Computed values

Within DFT-HSE06, NiO2 (Pnnm) is found to have a theoretical energy gap of 0.58 eV.

Within DFT-HSE06, monoclinic ordered ZnSnAs0.5P1.5 (C2) is found to have a theoretical energy gap of 1.40 eV.